Calculated properties

LaMgIO₆ (P3̄1c) / DFT-HSE06 / calculated energy band gap: 5.25 eV
AlP (P4₂/mnm) / r2SCAN+rVV10 / calculated energy band gap: 2.11 eV; vs expt.: AlP (F-43m): band gap = 2.45 eV (300 K, indirect)
YScSi₂O₄N₂ (Pbca) / DFT-HSE06 / calculated energy band gap: 4.60 eV
PtIrTeSe₃ (P2/m) / DFT-HSE06 / calculated energy band gap: 0.23 eV
Fe2Pd (Immm) / DFT-r2SCAN / calculated energy band gap: 0.00 eV
Li2ZnTiO4 (Pmn21) / r2SCANh / calculated energy band gap: 5.74 eV
Ag₂GeTe₂Se (Cmc2₁) / DFT-HSE06 / calculated energy band gap: 0.59 eV
LiAu₂Tl (Pmma) / DFT-r2SCAN / calculated energy band gap: 0.00 eV
HfZr₅N₈ (Cm) / DFT-r2SCAN / calculated energy band gap: 0.24 eV
Re₂B (C2/m) / DFT-r2SCAN / calculated energy band gap: 0.00 eV; vs expt.: Re2B (hexagonal): band gap = 0 eV (a metal, no gap)
BeGa₂O₄ (I4̄2d) / HSEsol / calculated energy band gap: 4.83 eV
NaCu₃TiSe₄ (P4̄2₁m) / DFT-HSE06 / calculated energy band gap: 2.31 eV
KNiF5 (P21) / DFT-HSE06 / calculated energy band gap: 3.39 eV
BiSb3I2 (C2/m) / DFT-HSE06 (remark: without spin-orbit coupling) / calculated energy band gap: 0.00 eV
NaBiSe2 (Fd-3m) / DFT-HSE06 / calculated energy band gap: 2.04 eV
TiTaO₂ (R3̄m) / SCAN / calculated energy band gap: 0.00 eV